According to ωB97M-V/SMD//B3LYP-D4, the aqueous cleavage of the Si-F bond of Si(SiH3)3-F (a cluster model of silicon after a halogen's etch) by OH⁻ (1 further explicit water, etchant at 1 mol/L, associative path) (remark: this method missed its lab check; rough, as its top isn't a saddle; with so few waters the separated reactants lie too high, so the etchant seems too reactive) has a Gibbs energy barrier at 25 °C (largest rise from the reactants or any minimum reached first) of 28.3 kJ/mol, a log10 of the Eyring rate per bond in s⁻¹ (25 °C, 1 mol/L of etchant) of 7.8 and a log10 of the second-order Eyring rate constant per bond in L mol⁻¹ s⁻¹ (25 °C, dilute limit) of 7.8. According to ωB97M-V/SMD//B3LYP-D4, the aqueous cleavage of the Si-C bond of Si(OH)3-CH2CH2SiH3 (a cluster model of SiC or SiCO) by OH⁻ (3 further explicit waters, etchant at 1 mol/L, associative path) (remark: this method missed its lab check) has a Gibbs energy barrier at 25 °C (largest rise from the reactants or any minimum reached first) of 144.3 kJ/mol, a log10 of the Eyring rate per bond in s⁻¹ (25 °C, 1 mol/L of etchant) of -12.5 and a log10 of the second-order Eyring rate constant per bond in L mol⁻¹ s⁻¹ (25 °C, dilute limit) of -10.1. At the LC-ωPBE-D3(BJ)/SMD//B3LYP-D4 level, the aqueous reaction in which H₃PO₄ breaks the Ge-Ge bond of the Ge model cluster Ge(GeH₃)(OH)₂-GeH₃ (3 further explicit waters, etchant at 1 mol/L, an alternative to the lowest path found, direct path with no adduct) (remark: this method missed its lab check; ωB97M-V's barriers for Ge and SiGe are far above those from measured etch rates) shows a Gibbs energy barrier at 25 °C (largest rise from the reactants or any minimum reached first) of 157.3 kJ/mol. According to PBE0-D3(BJ)/SMD//B3LYP-D4, HF-mediated In–P bond scission in the InP model cluster In(OH)₂(H₂O)-PH₂ in water (3 further explicit waters, etchant at 1 mol/L, a path on which the metal first binds the new group) (remark: this method missed its lab check; the metal has fewer neighbors than in many solids, so may react far more easily than its film; the metal may hold too few waters; ωB97M-V's barriers on metals are below measured ones) has a Gibbs energy barrier at 25 °C (largest rise from the reactants or any minimum reached first, even off the path) of 80.1 kJ/mol and a log10 of the Eyring rate per bond in s⁻¹ (25 °C, 1 mol/L of etchant) of -1.2. At the LC-ωPBE-D3(BJ)/SMD//B3LYP-D4 level, the aqueous oxidation of the Ge-Si bond of Ge(SiH3)2F-SiH3 (a cluster model of SiGe) by HO2⁻ (3 further explicit waters, etchant at 1 mol/L, multistep oxidation) (remark: this method missed its lab check; ωB97M-V's barriers for Ge and SiGe are far above those from measured etch rates) shows a Gibbs energy barrier at 25 °C (largest rise from the reactants or any minimum reached first, even off the path) of 76.1 kJ/mol and a log10 of the Eyring rate per bond in s⁻¹ (25 °C, 1 mol/L of etchant) of -0.5. According to LC-ωPBE-D3(BJ)/SMD//B3LYP-D4, ethylenediamine-assisted hydrolysis of the Si–O bond in the low-k organosilicate cluster model Si(OSiH₃)₂(CH₃)–OSiH₃ in aqueous solution (3 further explicit waters, etchant at 1 mol/L, associative path) (remark: this method missed its lab check) has a Gibbs energy barrier at 25 °C (largest rise from the reactants or any minimum reached first) of 62.6 kJ/mol and a log10 of the Eyring rate per bond in s⁻¹ (25 °C, 1 mol/L of etchant) of 1.8. At the r²SCAN-D4/SMD//B3LYP-D4 level, the cleavage of the Si–N bond of the silicon nitride cluster model Si(NHSiH₃)₂F-NHSiH₃ by NH₃ in aqueous solution (3 further explicit waters, etchant at 1 mol/L, associative path) (remark: this method missed its lab check; ωB97M-V's Si-N barriers are far below those from measured etch rates) shows a Gibbs energy barrier at 25 °C (largest rise from the reactants or any minimum reached first) of 76.2 kJ/mol and a log10 of the Eyring rate per bond in s⁻¹ (25 °C, 1 mol/L of etchant) of -0.6. According to PBE0-D3(BJ)/SMD//B3LYP-D4, the breaking of the Si-O bond in a cluster model of SiO₂, Si(OH)F₂-OSiH₃, on reaction with HF₂⁻ in the aqueous phase (2 further explicit waters, etchant at 1 mol/L, an alternative to the lowest path found, associative path) (remark: this method missed its lab check) has a Gibbs energy barrier at 25 °C (largest rise from the reactants or any minimum reached first) of 44.1 kJ/mol. According to ωB97M-V/C-PCM//B3LYP-D4, the reaction in water in which peracetic acid oxidizes the Si–Si bond of SiH₂(OH)–Si(SiH₃)₃ (a molecular model of silicon) (3 further explicit waters, etchant at 1 mol/L, an alternative to the lowest path found, multistep oxidation) (remark: this method missed its lab check) has a Gibbs energy barrier at 25 °C (largest rise from the reactants or any minimum reached first) of 86.0 kJ/mol. According to ωB97M-V/SMD//B3LYP-D4, the aqueous cleavage of the Ge-H bond of GeH(GeH3)2-H (a cluster model of germanium) by water (helped by NH3) (3 further explicit waters, etchant at 1 mol/L, direct path with no adduct) (remark: this method missed its lab check; ωB97M-V's barriers for Ge and SiGe are far above those from measured etch rates) has a Gibbs energy barrier at 25 °C (largest rise from the reactants or any minimum reached first) of 149.1 kJ/mol, a log10 of the Eyring rate per bond in s⁻¹ (25 °C, 1 mol/L of etchant) of -13.3 and a log10 of the second-order Eyring rate constant per bond in L mol⁻¹ s⁻¹ (25 °C, dilute limit) of -13.3. According to r²SCAN-D4/SMD//B3LYP-D4, the breaking of the Ge-Si bond in a cluster model of SiGe, Ge(SiH₃)(OH)₂-SiH₃, on reaction with HF₂⁻ in the aqueous phase (2 further explicit waters, etchant at 1 mol/L, associative path) (remark: this method missed its lab check; ωB97M-V's barriers for Ge and SiGe are far above those from measured etch rates) has a Gibbs energy barrier at 25 °C (largest rise from the reactants or any minimum reached first) of 131.9 kJ/mol and a log10 of the Eyring rate per bond in s⁻¹ (25 °C, 1 mol/L of etchant) of -10.3. At the PBE0-D3(BJ)/SMD//B3LYP-D4 level, the HF₂⁻ pathway for Si–O cleavage of the SiO_xN_y model cluster Si(OSiH₃)₂(NH₂)-OSiH₃ in water (3 further explicit waters, etchant at 1 mol/L, an alternative to the lowest path found, associative path) (remark: this method missed its lab check) shows a Gibbs energy barrier at 25 °C (largest rise from the reactants or any minimum reached first) of 69.1 kJ/mol. At the PBE0-D3(BJ)/SMD//B3LYP-D4 level, the aqueous cleavage of the Sn-O bond of Sn(OH)3-OZn(OH)(H2O)2 (a cluster model of an oxide of In, Ga, Zn or Sn, such as IGZO or ITO) by H2O2 (keeping its O-O bond) (3 further explicit waters, etchant at 1 mol/L, a path on which the metal first binds the new group) (remark: this method missed its lab check; another path, with a much lower barrier, may be taken instead; the metal has fewer neighbors than in many solids, so may react far more easily than its film; the metal may hold too few waters; ωB97M-V's barriers on metals are below measured ones; forms with a further bridge, which can be much lower, were left out) shows a Gibbs energy barrier at 25 °C (largest rise from the reactants or any minimum reached first) of 48.1 kJ/mol and a log10 of the Eyring rate per bond in s⁻¹ (25 °C, 1 mol/L of etchant) of 4.4. According to LC-ωPBE-D3(BJ)/SMD//B3LYP-D4, the Si–Si oxidation reaction between the HO₂⁻ anion and the SiH₂F–SiH₃ molecular cluster model of silicon in water (3 further explicit waters, etchant at 1 mol/L, multistep oxidation) (remark: this method missed its lab check) has a Gibbs energy barrier at 25 °C (largest rise from the reactants or any minimum reached first) of 52.2 kJ/mol and a log10 of the Eyring rate per bond in s⁻¹ (25 °C, 1 mol/L of etchant) of 3.6. According to LC-ωPBE-D3(BJ)/SMD//B3LYP-D4, the aqueous oxidation of the Si-Si bond of SiF-Si across the dimer of a nine-atom cage cut from Si(100) and capped with H (a cluster model of silicon) by peracetic acid (3 further explicit waters, etchant at 1 mol/L, multistep oxidation) (remark: this method missed its lab check) has a Gibbs energy barrier at 25 °C (largest rise from the reactants or any minimum reached first) of 83.9 kJ/mol and a log10 of the Eyring rate per bond in s⁻¹ (25 °C, 1 mol/L of etchant) of -1.9. At the ωB97M-V/SMD//B3LYP-D4 level, the reaction in water in which HO₂⁻ oxidizes the Ge-H bond of Ge(SiH₃)₃-H (a molecular model of SiGe) (3 further explicit waters, etchant at 1 mol/L, one-step oxidation) (remark: this method missed its lab check; probably too high, as this functional overestimates saddles with a long O-O bond; ωB97M-V's barriers for Ge and SiGe are far above those from measured etch rates) shows a Gibbs energy barrier at 25 °C (largest rise from the reactants or any minimum reached first) of 126.4 kJ/mol, a log10 of the Eyring rate per bond in s⁻¹ (25 °C, 1 mol/L of etchant) of -9.4 and a log10 of the second-order Eyring rate constant per bond in L mol⁻¹ s⁻¹ (25 °C, dilute limit) of -9.4. At the DLPNO-CCSD(T)/CBS//B3LYP-D4 plus ωB97M-V/SMD solvation level, the Si–C cleavage reaction Si(OH)₃–CH₃ + 2 HF in water (cluster model of low-k OSG) (3 further explicit waters, etchant at 1 mol/L, its parts already together, associative path) (remark: this method missed its lab check) shows a Gibbs energy barrier at 25 °C (largest rise from the reactants or any minimum reached first) of 179.5 kJ/mol and a log10 of the Eyring rate per bond in s⁻¹ (25 °C, 1 mol/L of preassociated etchant) of -18.7. According to r²SCAN-D4/SMD//B3LYP-D4, the aqueous cleavage of the Ga-O bond of Ga(OH)F(H2O)-OGa(OH)2(H2O) (a cluster model of Ga2O3) by HF with H3O⁺ (3 further explicit waters, etchant at 1 mol/L, its parts already together, a path on which the metal first binds the new group) (remark: this method missed its lab check; the metal has fewer neighbors than in many solids, so may react far more easily than its film; the metal may hold too few waters; ωB97M-V's barriers on metals are below measured ones; forms with a further bridge, which can be much lower, were left out) has a Gibbs energy barrier at 25 °C (largest rise from the reactants or any minimum reached first) of 37.3 kJ/mol and a log10 of the Eyring rate per bond in s⁻¹ (25 °C, 1 mol/L of preassociated etchant) of 6.3. At the LC-ωPBE-D3(BJ)/SMD//B3LYP-D4 level, HF-assisted water attack on SiH₂(SiH₃)–Br (molecular model of halogen-etched silicon) with Si–Br bond rupture in aqueous solution (3 further explicit waters, etchant at 1 mol/L, an alternative to the lowest path found, direct path with no adduct) (remark: this method missed its lab check; rough, as a constrained structure stands in for a saddle) shows a Gibbs energy barrier at 25 °C (largest rise from the reactants or any minimum reached first) of 38.0 kJ/mol. At the ωB97M-V/SMD//B3LYP-D4 level, the aqueous cleavage of the Si-Si bond of SiH(OH)-Si on an edge of a ten-atom cage cut from silicon and capped with H, as on a (100) face (a cluster model of silicon) by water (3 further explicit waters, in pure water, direct path with no adduct) (remark: this method missed its lab check) shows a Gibbs energy barrier at 25 °C (largest rise from the reactants or any minimum reached first) of 78.9 kJ/mol and a log10 of the Eyring rate per bond in s⁻¹ (25 °C, in pure water) of -1.0. According to ωB97M-V/SMD//B3LYP-D4, the aqueous cleavage of the Si-O bond of Si(OSiH3)2(OCH3)-OSiH3 (a cluster model of SiO2) by HF with H3O⁺ (3 further explicit waters, etchant at 1 mol/L, its parts already together, an alternative to the lowest path found, associative path) (remark: this method missed its lab check) has a Gibbs energy barrier at 25 °C (largest rise from the reactants or any minimum reached first) of 61.8 kJ/mol. At the DLPNO-CCSD(T)/CBS//B3LYP-D4 plus ωB97M-V/SMD solvation level, Si-Cl cleavage by HF₂⁻(aq) in SiCl₃-Cl (3 further explicit waters, etchant at 1 mol/L, an alternative to the lowest path found, associative path) (remark: this method missed its lab check) shows a Gibbs energy barrier at 25 °C (largest rise from the reactants or any minimum reached first) of 57.1 kJ/mol. At the PBE0-D3(BJ)/SMD//B3LYP-D4 level, the acid hydrolysis reaction of Si(OH)₃-OSn(OH)₃ with H₃O⁺ (aqueous Si–O cleavage, Sn silicate cluster model) (3 further explicit waters, etchant at 1 mol/L, associative path) (remark: this method missed its lab check; the metal has fewer neighbors than in many solids, so may react far more easily than its film; the metal may hold too few waters; forms with a further bridge, which can be much lower, were left out) shows a Gibbs energy barrier at 25 °C (largest rise from the reactants or any minimum reached first) of 64.0 kJ/mol and a log10 of the Eyring rate per bond in s⁻¹ (25 °C, 1 mol/L of etchant) of 1.6. At the r²SCAN-D4/SMD//B3LYP-D4 level, the aqueous cleavage of the Hf-O bond of Hf(OH)3-OHf(OH)3 (a cluster model of HfO2) by acid hydrolysis with H3O⁺ (no further explicit waters, etchant at 1 mol/L, hydrolysis) (remark: this method missed its lab check; the metal has fewer neighbors than in many solids, so may react far more easily than its film; the metal may hold too few waters; with so few waters the separated reactants lie too high, so the etchant seems too reactive; ωB97M-V's barriers on metals are below measured ones; forms with a further bridge, which can be much lower, were left out) shows a Gibbs energy barrier at 25 °C (largest rise from the reactants or any minimum reached first) of 62.9 kJ/mol and a log10 of the Eyring rate per bond in s⁻¹ (25 °C, 1 mol/L of etchant) of 1.8.